DFT results

r²SCAN on HSE06 geometries run on diamond cubic Si (Fd-3m), Zn on Si's site next to interstitial Cu, charge 0, spin 1/2, about Cs symmetry, nucleus: Cu with 1 Zn at 2.32 Å and 7 Si at 2.52 to 2.89 Å, part of the defect, 2.53 Å from the atom with the most spin (remark: not checked against measurements; the sign means little, as η is near 1) finished: ⁶³Cu NQCC (eQV_zz/h) = -8.36 MHz
r²SCAN-D4//PBE0-D3(BJ) run on gas-phase reaction CH2CHCHCCCH2 → CH2CHCCCCH + H2 (remark: not checked against measurements) finished: ΔH_rxn at 298 K = 161.8 kJ mol⁻¹
HSE06 on r²SCAN+rVV10 geometries run on polar orthorhombic (Pca21) HfO2 with Si on 3.12% of the cation sites and uncompensated vacancies on 3.12% of the O sites, stress-free, one quasi-random Hf31SiO62 cell, uniform polarization reversal through the tetragonal structure (remark: the tetragonal structure is distorted) finished: computed E_gap (at the transition state) = 2.27 eV
transition-state theory on ωB97M-V//r²SCAN+rVV10 run on amorphous SiO2 surface bearing 4.1 OH groups per nm², reaction O-H* + Ru(EtCp)2 → O-Ru(EtCp)* + EtCpH (Ru(EtCp)2 = bis(ethylcyclopentadienyl)ruthenium) at a full inhibitor layer of butylphosphonic acid (bound by BuPO3H2 + OH* → PC4H10O3* + H2O; 3.4 per nm²), 1.45 nm² cell, gas at 10 Pa (remark: not checked against measurements; from a constrained structure, not a true saddle; one patch of a glass that a learned potential made; the final products' energy is unknown; the slab has a lower form; with estimated vibrations) finished: log₁₀ of the net reaction rate per surface site (s⁻¹) at 150 °C, side reactions ignored = -86.8, log₁₀ of the net reaction rate per surface site (s⁻¹) at 250 °C, side reactions ignored = -70.8, log₁₀ of the net reaction rate per surface site (s⁻¹) at 350 °C, side reactions ignored = -60.0
optB88-vdW//rev-vdW-DF2 run on surface reaction CHOH_ads → CH_ads + OH_ads at the Ni/Si-terminated (111) surface of NiSi (remark: not checked against measurements) finished: reaction energy E_rxn, non-interacting separate adsorbates = -1.70 eV
r²SCAN+rVV10 run on rutile phase of TiO2, (100) film strained 50% of the way to the lattice of RuO2, space group Pnn2, the ideal rutile cell's axes (remark: this method missed its lab check; functionals disagree on how polar it is; the cell is polar, so this may be a frozen ferroelectric's response; r2SCAN+rVV10 missed a lab check of how strain shifts anatase's soft mode; undoped rutile TiO2 comes out much too soft) finished: frequency of the soft mode polarized along a = 110 cm^-1, soft-mode frequency ωs in the b direction = 115 cm^-1, c-axis soft-mode frequency = 106 cm^-1, soft-mode share of the a-axis lattice permittivity = 0.99, Δε_soft/ε_ion along b = 0.98, soft-mode fraction of the ionic dielectric constant along c = 1
r²SCAN+rVV10//rev-vdW-DF2 run on Rh(CH2CHCH2)2/RhSi(011) (MnP-type, Si-terminated, axes b < a < c) (remark: the same calculation in rev-vdW-DF2 missed its lab check) finished: formation energy with Rh(s), CH4(g) and H2(g) as reference states = 5.14 eV
r²SCAN+rVV10 run on hydrogen-free a-SiOC containing 9 at.% carbon (Si42C10O64 cell), reaction Si-C + H2O → Si-OH + H-C of one molecule with one Si-C bond, at one 1.87 Å bond picked as typical, with the attacked Si bonded to 2 O and 2 C, and the leaving C to 4 Si at angles of 101°, 105° and 127° to the bond (remark: barely checked against measurements; the glass is a bond-switching model; probably about 0.2 eV too low, to judge by coupled cluster on molecules) finished: energy of the activated complex relative to the free gas and the bare glass = 2.26 eV, activation energy relative to the molecule's lowest-energy state next to the bond = 2.26 eV
RPBE//r²SCAN+rVV10 run on clean (111) surface of copper, reaction SiMe3(NMe2) → C5H14NSi* + H* (by C-H scission; SiMe3(NMe2) = (dimethylamino)trimethylsilane), 0.88 nm² cell (remark: not checked against measurements) finished: reaction energy before product desorption, relative to the separated reactants = 1.22 eV
r2SCAN run on Al2Pt (Fm-3m), N bound to the Pt vacancy, N next to 4 Al (remark: rough, from a coarse k-mesh) finished: defect relaxation volume = -4.1 Å³
CCSD(T)//PBE0-D3(BJ) run on the gas-phase reaction Al(C2H5)2Cl → Al(C2H5)2 + Cl (remark: not checked against measurements) finished: ΔH_rxn at 298 K = 508.5 kJ mol⁻¹
r²SCAN-D4//ωB97X-D3(BJ) run on the gas-phase dissociative electron attachment e⁻ + Co(OMe)2 → Co(OMe)⁻ + OCH3 (remark: not checked against measurements) finished: thermodynamic threshold energy at 0 K = 2.63 eV